Formula	Space group	Theory	Mean bond length at the Ir site for 3-fold coordination [Å]	Mean bond length at the Ni site for 3-fold coordination [Å]
monoclinic Ir$_{3}$NiLa$_{4}$	Pm	r2SCAN meta-GGA	2.484	2.402